Simulation summary

Within PBEsol on r2SCAN geometries, vacancy-mediated Ca diffusion in AuAl2 (Fm-3m) (occupying the Al lattice site, associated with a missing Al atom) (remark: not checked against measurements; may not be converged with the cell's size) is found to have an impurity–vacancy binding energy (positive if attractive) of 0.73 eV.
Vacancy-mediated Re diffusion in Ti2N (P42/mnm) (occupying the Ti lattice site, associated with a missing Ti atom) was studied in r2SCAN (remark: not checked against measurements), where its impurity–vacancy binding energy (positive if attractive) equals 0.37 eV.
Vacancy-mediated Mg diffusion in HfN (Fm-3m) (occupying the Hf lattice site, associated with a missing Hf atom) was studied in RPBE on r2SCAN geometries (remark: not checked against measurements), where its impurity–vacancy binding energy (positive if attractive) equals 0.02 eV.
Vacancy-mediated Li diffusion in NiSi2 (Fm-3m) (occupying the Si lattice site, associated with a missing Si atom) was studied in PBEsol on r2SCAN geometries (remark: not checked against measurements; may not be converged with the cell's size), where its impurity–vacancy binding energy (positive if attractive) equals -0.25 eV.